Computed values

At the HSE level, CaY3Ni8 (space group Cm) shows a DOS within ~0.4 eV of E_F of 0.499 states/eV per atom.
At the DFT-LDA level, HfFe4Al (space group F-43m) shows a DOS within ~0.4 eV of E_F of 0.883 states/eV per atom, a spin polarization near the Fermi level of -3.61 % and a largest atomic spin magnetic moment of 1.583 μB.
According to HSE, P_{C} (3-fold site) in Y2Cr2C3 (space group C2/m) (1 out of 12) has a DOS within ~0.4 eV of E_F of 0.385 states/eV per atom.
According to GGA-PBEsol, V_{Ti} (q = 0) in ordered TiIn0.5Ga0.5 (space group P4/mmm) (periodic cell with 32 atoms) has a DOS within ~0.4 eV of E_F of 0.783 states/eV per atom.